compound	space group	system	theory	E_vac − E_CBM [eV]	lab value
RuTlF6	R-3m	(11-20) face, 7.7 Å thick	PBEsol	6.74	-
zinc blende BeO	-	(1 1 0) face, 10.8 Å thick	r²SCAN	1.00	BeO (P63mc): electron affinity 1.5 eV
LiCrGe2O6	C2/c	(0 0 1) face, 5.1 Å thick	r²SCAN+rVV10	4.74	-
RbK5P2	P3m1	(11-20) face, 14.1 Å thick	r²SCAN	1.92	-
ZrNH	F-43m	(1 1 0) face, 8.8 Å thick	TASK	1.98	-
InAlS2Se	Cmc21	sheet, 1 layer	SCAN+rVV10	4.46	-
Y4N2S2Se	C2/m	(0 1 0) face, 7.6 Å thick	PBEsol	2.85	-
In3Ga2PSb4	Imm2	(1 0 0) face, 8.8 Å thick	HSE06	3.82	-